DFT results

Cs2SeI4 (space group I4/mmm) was studied in SevenNet-0 (machine-learned potential) (remark: without LO-TO splitting), where its top zone-centre optical mode equals 139 cm⁻¹.
Within r2SCAN, KNa$_{2}$LaI$_{6}$ (space group R3) is found to have a lowest ω$_{opt}$(Γ) (< 0 if imaginary) of 31.20 cm⁻¹, an average ε$_{∞}$ of 3.229, a zero-frequency electronic refractive index (directional average) of 1.797 and a linear birefringence (e-ray index minus o-ray index) of 0.000.
Mg4As2O (space group I4/mmm) was studied in TPSS, where its electron effective mass equals 0.28 mₑ.
ordered LaPtSb$_{0.5}$As$_{0.5}$ (space group C2/m) was studied in r²SCAN+SOC, where its near-Fermi-level density of states (DOS, window half-width ≈ 0.4 eV) equals 0.334 states/eV per atom.
Ba$_{2}$PdH$_{4}$ (space group I4/mmm) was studied in PBEsol, where its B$_{0}$ equals 34 GPa.
Within PBEsol, PtAu$_{2}$In (space group P4/mmm) is found to have a ρλ perpendicular to the c-axis of 9.353 10⁻¹⁶ Ω m² and a product of resistivity and electron mean free path along the c direction of 10.75 10⁻¹⁶ Ω m².
Within r²SCAN+SOC, HfZrTiN$_{2}$ (space group R3m) is found to have a mean atomic volume of 13.2 Å³ per atom.
ScAlB$_{4}$ (space group Pmmm) was studied in PET-OMAD-S (machine-learned potential), where its B$_{0}$ equals 191 GPa.
GaAl2As3 (space group I-4m2) (-2.4% biaxial strain in the (110) plane) was studied in PBEsol, where its lowest ω$_{opt}$(Γ) (< 0 if imaginary) equals 74.35 cm⁻¹, its lattice thermal conductivity at 300 K, averaged over x, y and z equals 36.54 W m⁻¹ K⁻¹, its lattice thermal conductivity perpendicular to the c axis at 300 K equals 40.08 W m⁻¹ K⁻¹ and its lattice thermal conductivity (κ$_{xx}$ + κ$_{yy}$ + κ$_{zz}$)/3 at 300 K with one isotope per element equals 36.88 W m⁻¹ K⁻¹.
In$_{2}$AlAs$_{2}$Sb (space group P3m1) (on the lattice of In2AlP2Sb) was studied in r2SCAN, where its mean nearest-neighbor separation equals 2.560 Å and its average distance from the As site to its 4 nearest neighbors equals 2.561 Å.
Within r2SCAN, beta-Co$_{2}$As$_{2}$O$_{7}$ is found to have a highest spin magnetic moment among all atomic sites of 2.667 Bohr magnetons.
wurtzite BeO (space group P63mc) (+2% biaxial strain in the (10-10) plane) was studied in r2SCAN, where its unit-cell parameter c equals 4.463 Å, its theoretical density equals 2.928 g/cc, its mean nearest-neighbor separation equals 1.646 Å, its shortest Be–X distance (X in the first shell) equals 1.646 Å, its longest Be bond length in the first coordination shell equals 1.684 Å and its out-of-plane strain ε$_{⊥}$ for the (10$\bar{1}$0) orientation equals -0.877 %. When unstrained BeO (P63mc) is measured, the density is 3 g/cm³ (fiber). When unstrained BeO (bromellite, wurtzite type, P63mc) is measured, a = 2.69, c = 4.34 Å.
BaRuNiAs2 (space group I-4m2) was studied in PBEsol, where its B$_{0}$ equals 83 GPa.
Within PBEsol, KAuI$_{2}$ (space group C2/m) (on the lattice of TlAuI2) (remark: without LO-TO splitting) is found to have a top zone-centre optical mode of 210 cm⁻¹.
Within PBEsol, BaPdZnAl (space group R3m) is found to have a formation energy from the elements of -0.47 eV per atom.
Within HSE06, BaAg$_{4}$La (space group F$\bar{4}$3m) is found to have a formation energy from the elements of -0.11 eV per atom.
ordered Ga$_{0.625}$In$_{0.375}$N (space group P3m1) was studied in PET-OMAD-S (machine-learned potential), where its mean atomic volume equals 12.9 Å³ per atom.
In$_{2}$Al$_{4}$N$_{5}$P (space group P3m1) was studied in r2SCAN, where its near-Fermi-level density of states (DOS, window half-width ≈ 0.4 eV) equals 0.042 states/eV per atom.
Within CAM-B3LYP+SOC, In$_{2}$Ti$_{2}$O$_{7}$ (space group C2/m) (remark: without LO-TO splitting) is found to have a top zone-centre optical mode of 905 cm⁻¹.
Within r2SCAN, BaMgAl (space group I4/mmm) (-1% uniaxial strain along [110]) (remark: without LO-TO splitting) is found to have a top zone-centre optical mode of 295 cm⁻¹.
InGa2AlO6 (space group P1) was studied in r²SCAN+D3(BJ), where its mixing enthalpy with respect to R$\bar{3}$ In$_{3}$AlO$_{6}$ and R$\bar{3}$ Ga$_{3}$AlO$_{6}$ equals 26.66 meV atom⁻¹.
CdZn$_{2}$Te$_{3}$ (space group Cc) was studied in PBEsol (remark: doubtful), where its average ε$_{∞}$ equals 9.098 and its zero-frequency electronic refractive index (directional average) equals 3.016.
ordered Ca$_{2}$Mg$_{0.5}$Cd$_{0.5}$Pd$_{2}$ (space group C2/m) was studied in r²SCAN+D3(BJ), where its formation energy from the elements equals -0.66 eV per atom.
Hf$_{2}$Ru (space group P$\bar{3}$m1) was studied in PBEsol, where its formation energy from the elements equals -0.32 eV per atom.